Calculated properties

According to r²SCAN, TbInSiO5 (P21/c) has a formation enthalpy of -2.97 eV per atom. At the r2SCAN+rVV10 level, molybdenum monosulfide (MoS) (Pnma) shows a formation enthalpy of -0.52 eV per atom. According to r²SCAN, Y₂ZnGeO₆ (Ibca) has a formation enthalpy of -2.82 eV per atom. According to PBEsol, CrSi2 (I4/mmm) has a formation enthalpy of -0.48 eV per atom. As measured, CrSi2 (P6222) has a formation enthalpy of -23 kcal/mol, or -0.332 eV/atom (298 K). According to r2SCAN+rVV10, YScHfSe₅ (C2) has a formation enthalpy of -1.87 eV per atom. At the r²SCAN level, AlGe₄ (Pmma) shows a formation enthalpy of 0.03 eV per atom. At the r2SCAN+U level, Gd₄MgMnCr₂O₁₂ (P1̄) shows a formation enthalpy of -3.16 eV per atom. According to r²SCAN, Ti₂Mn₃Al (C2/m) has a formation enthalpy of -0.20 eV per atom. At the r²SCAN level, CaAuGaO₄ (P2₁2₁2₁) shows a formation enthalpy of -1.77 eV per atom. At the r²SCAN level, CaBi2SnO8 (C2/m) shows a formation enthalpy of -1.55 eV per atom. At the HSEsol level, Cs₂TaNBr₄ (P4mm) shows a formation enthalpy of -1.39 eV per atom. According to r²SCAN, AuIrO₄ (P4₂/m) has a formation enthalpy of -0.41 eV per atom.